Simulation summary

Q: What does r2SCAN meta-GGA give for the (10-10) surface of CoNi7 in P-6m2 (ending in 2 Ni over CoNi)?
A: The workfunction is 4.8 eV.

Q: What does r2SCAN meta-GGA give for the (110) surface of Sm5Ir2 in C2/c (Sm termination above Ir)?
A: The workfunction is 2.8 eV.